First-principles data

compound; space group; system; functional; enthalpy relative to the NiAs-type phase [meV/atom]
calcium telluride (CaTe); P63/mmc; at 1.5 GPa, started as wurtzite; PET-OMat-S+D3(BJ) (machine-learned potential); 215.3